DFT results

| Formula | Symmetry | Case | Method | Remark | Result |
|---|---|---|---|---|---|
| Ga2PSb | P3m1 | (11-20) surface, 10.2 Å film | DFT-HSE06 | - | calculated VBM–CBM gap 1.44 eV |
| Pd | - | Re at a substitutional site (RePd), 3.7% Re | DFT-r2SCAN | - | a-axis lattice constant 3.903 Å; mean dopant–neighbour distance over the 12 closest atoms 2.711 Å; ΔV/V (per-atom volumes) -0.441 % |
| Cl2 O2 W1 | Cc | freestanding sheet, 1 layer | DFT-r2SCAN | - | conduction-band effective mass 0.52 m_0 |
| Cu2 Ga1 Hf2 | P4/mbm | neutral Cu vacancy (VCu), 30-atom cell | r2SCAN+SOC | - | DOS within ~0.4 eV of EF 0.585 states/eV per atom |
| CaMnP2O7 | P-1 | - | DFT-HSE06 | - | calculated maximum bandgap in the neighbourhood of the Fermi energy 5.408 eV; calculated HOMO-LUMO gap 5.408 eV; largest on-site spin moment 4.480 μB |
| Ag3 As1 Ca3 Sb2 (101̄0) surface | P6̄2m | 19.0 Å film | HSEsol | doubtful: it includes the strain energy of another functional's geometry | surface formation energy 0.90 J/m^2 |
| In2 Nb1 O8 Ta1 | C2 | - | MACE-MPA-0 (machine-learned potential) | - | formation enthalpy -2.39 eV/atom |
| Ta4CS5 | C2/m | - | MS1 | doubtful: it includes the strain energy of another functional's geometry | formation enthalpy -0.91 eV/atom |
| Al1 In1 Sc1 | P6̄m2 | neutral In on the Al site (InAl), 36-atom cell, from the pure elements | TM | doubtful: it includes the strain energy of another functional's geometry | defect formation energy 0.10 eV |
| Al3 Rh1 (112̄0) surface | P6₃/mmc | 8.5 Å film | HISS | - | work function Φ 4.64 eV |
| Ga7 Ni3 | Im3̄m | Pt-for-Ni substitution (PtNi), 1 in 12 | r2SCAN+rVV10 | - | ΔE_sub -0.70 eV |
| CaPtH4 | - | (001) film, about 10 Å thick (on the ordered crystal's own axes) | DFT-PBEsol | - | calculated VBM–CBM gap 1.48 eV |